DFT results

## V_O with 2 added H near the a-HfO2/a-SiO2 interface, at a depth of 0.8 Å in amorphous SiO2 from interface 1
hybrid DFT (HSE06) results
remark: one site in one model; a nearby site is lower; a lower state of another sort isn't counted; not checked against measurements
binding energy (positive if bound) relative to 2 free H atoms (charge +2 before and after): 6.12 eV

## V_Ga + 2 H near the Al2O3/GaN(0001) interface, Al2O3/GaN interface 1, gallium-polar (0001) orientation of the GaN, 0.8 Å into the GaN
hybrid DFT (HSE06) results
remark: one site in one model; not checked against measurements
binding energy (positive if bound) relative to 2 free H atoms (charge -1 before and after): 9.77 eV

## an O vacancy with added 2 H near the interface of amorphous SiO2 on amorphous InGaZnO4, 5.6 Å into the amorphous SiO2 from interface 1
HISS results
remark: one site in one model; includes a wider rearrangement of the stack; an unsure charge correction; not checked against measurements
binding energy (positive if bound) relative to 2 free H atoms (charge +2 before and after): 3.88 eV
binding energy (positive if bound) relative to 2 free H atoms (Fermi level at the CBM of amorphous InGaZnO4): 3.88 eV